Task: estimate the DFT-r2SCAN result for intragranular diffusion of Re in bulk Rh (remark: this method missed its lab check; not relaxed in its magnetic state).
Answer: activation energy including any defect formation 4.43 eV